DFT results

Q: What does HSE06 ΔSCF on r²SCAN+rVV10 geometries give for a surface Zr atom (bonded to 6 O, and to N of the adsorbate; 0.9 Å below the adsorbate-free surface's top heavy atom; one of 3 alike) beside reacted Zr(NMe2)4 (split into C6H18N3Zr (on O and Zr) and C2H6N (on Zr)) on bare, unpassivated (-111) surface of the monoclinic polymorph of ZrO2 (coverage 0.75 × 10¹⁴ cm⁻²) (remark: its lab check passed, but had no case like this; its calibration, in a metal, may not carry over; other products may be lower; less sure for a transition metal in a compound)?
A: The Zr 3d5/2 core-electron binding energy (CEBE) from the adsorbate-free substrate's vacuum level on a scale anchored to one measured line is 186.60 eV.